| formula | case | method | remark | result |
|---|---|---|---|---|
| acid hydrolysis of the In–As bond in the InAs cluster model In(OH)2(H2O)-AsH2 by aqueous H3O⁺ | 1 further explicit water, etchant at 1 mol/L, hydrolysis | ωB97M-V/SMD//B3LYP-D4 | this method missed its lab check; includes the metal's uptake of water; the metal may hold too few waters; with so few waters the separated reactants lie too high, so the etchant seems too reactive | ΔE_elec of the reactant complex vs. separated reactants -106.0 kJ/mol; electronic energy of the first transition state relative to the separated reactants (3 H transfers) -0.2 kJ/mol; electronic energy of the intermediate relative to the separated reactants (with the bond whole and no new group other than water on the metal) -63.0 kJ/mol; TS2 electronic energy (In-As bond breaks, vs. free reactants) -41.3 kJ/mol; ΔE_elec of the product complex vs. separated reactants -44.2 kJ/mol |
| wet-etch step in which aqueous OH⁻ breaks the Si-Ge bond of the SiGe cluster model Si(GeH3)(OH)F-GeH3 | 3 further explicit waters, etchant at 1 mol/L, associative path | ωB97M-V/SMD//B3LYP-D4 | this method missed its lab check | ΔE_elec of the reactant complex vs. separated reactants -90.7 kJ/mol; electronic energy change from the isolated reactants to the first TS (silicon–oxygen bond formation and 2 hydrogen transfers) -42.1 kJ/mol; ΔE_elec of the first intermediate (adduct) vs. separated reactants -100.6 kJ/mol; TS2 electronic energy (Si-Ge bond breaks, vs. free reactants) -92.3 kJ/mol; electronic energy of the second intermediate (bond cleaved, new group on the central atom) relative to the separated reactants -114.6 kJ/mol; ΔE(TS3, H transfer) relative to isolated reactants -93.5 kJ/mol |
| the aqueous cleavage of the Ge-N bond of GeF3-NHGe(OH)3 (a cluster model of the oxidised surface of a nitride of Ge) by HF | 3 further explicit waters, etchant at 1 mol/L, associative path | ωB97M-V/SMD//B3LYP-D4 | this method missed its lab check | ΔE_elec of the reactant complex vs. separated reactants -39.8 kJ/mol; TS1 electronic energy relative to infinitely separated reactants (Ge-O bond forming, H transferring) -32.8 kJ/mol; ΔE_elec of the first intermediate (adduct) vs. separated reactants -76.5 kJ/mol; electronic energy of the second saddle point (H transfer) relative to the separated-reactant asymptote -58.7 kJ/mol; ΔEel(separated reactants → adduct IM2) -60.9 kJ/mol; TS3 electronic energy relative to the sum of the isolated reactant energies (2-fold H transfer) -58.6 kJ/mol |
| breaking of the In-O bond in a cluster model of In2O3, InCl2(H2O)-OIn(OH)2(H2O), on reaction with H3PO4 in the aqueous phase | 3 further explicit waters, etchant at 1 mol/L, a path on which the metal first binds the new group | ωB97M-V/SMD//B3LYP-D4 | this method missed its lab check; includes the metal's uptake of water; the metal may hold too few waters; forms with a further bridge, which can be much lower, were left out | ΔE_elec of the reactant complex vs. separated reactants -149.7 kJ/mol; TS1 electronic energy relative to infinitely separated reactants (In-O bond forming, H transferring) -152.1 kJ/mol; electronic energy of the pre-cleavage intermediate bearing a new non-water ligand on the metal, referenced to the free reactants -187.2 kJ/mol; relative electronic energy of transition state 2 (In-O scission and H transfer, separated reactants as zero) -151.1 kJ/mol; ΔE_elec of the product complex vs. separated reactants -172.1 kJ/mol |
| breaking of the Al-P bond in a cluster model of AlP, Al(OH)2(H2O)-PH2, on reaction with HBr in the aqueous phase | 3 further explicit waters, etchant at 1 mol/L, its parts already together, a path on which the metal first binds the new group | ωB97M-V/SMD//B3LYP-D4 | this method missed its lab check; includes the metal's uptake of water; the metal may hold too few waters | ΔE_elec of the reactant complex vs. separated reactants -80.6 kJ/mol; ΔE_TS1 for H transfer vs. separated reactants -31.4 kJ/mol; electronic energy of the first intermediate relative to the separated reactants (with the bond whole and no new group other than water on the metal) -136.7 kJ/mol; electronic energy of the second transition state (formation of the Al–Br bond) with respect to the isolated reactants -104.3 kJ/mol; relative electronic energy of intermediate 2 with the bond uncleaved and a new ligand other than water at the metal center (separated reactants = 0) -116.6 kJ/mol; relative electronic energy of TS3 (Al-P scission, separated reactants set to zero) -115.9 kJ/mol |
| aqueous cleavage of the Ge-Si bond of Ge(OH)2-Si on an edge of a ten-atom cage cut from silicon and capped with H, as on a (100) face, with Si elsewhere (a cluster model of SiGe) by OH⁻ | 3 further explicit waters, etchant at 1 mol/L, associative path | ωB97M-V/SMD//B3LYP-D4 | this method missed its lab check | ΔE_elec of the reactant complex vs. separated reactants -69.2 kJ/mol; electronic energy of transition state 1 (germanium–oxygen bond formation) referenced to the infinitely separated reactants -40.2 kJ/mol; ΔE_elec of the first intermediate (adduct) vs. separated reactants -66.5 kJ/mol; electronic energy of the second intermediate (bond cleaved, new group on the central atom) relative to the separated reactants -38.6 kJ/mol; ΔE(TS3, H transfer) relative to isolated reactants 7.7 kJ/mol; ΔE_elec of the product complex vs. separated reactants -64.9 kJ/mol |